Computed values

B3LYP-D4/C-PCM with no outer waters run on aqueous [Ta(O2)(OH)5]²⁻, distorted pentagonal bipyramidal, singlet, ligand bound by 2 O; ligand, in any protonation state: peroxide finished: shortest bond length from Ta to the ligand's O = 2.025 Å, longest bond length from Ta to the ligand's O = 2.032 Å, shortest bond length from Ta to hydroxide = 2.040 Å, longest bond length from Ta to hydroxide = 2.064 Å